First-principles data

## TiTaCoRuAl4 (Pmm2)
PET-OMat-S (machine-learned potential) results
mixing energy relative to TiTaCo2Al4 and TiTaRu2Al4 in the P4mm structure: -0.147 meV/atom